Calculations on Mn$_2$GeRuO$_6$ (space group No. 148) with r2SCAN+U yield an energy of formation of -1.77 eV per atom. Calculations on Ni3V2S6 (space group R-3) with r2SCAN yield a volume of 15.3 Å³ per atom.